Calculated properties

formula	symmetry	method	ΔEf [eV per atom]
Mo4Zr3Se14	P312, trigonal	r²SCAN+rVV10	-1.09
GaNi2Ta3	P-3m1, trigonal	r²SCAN	-0.18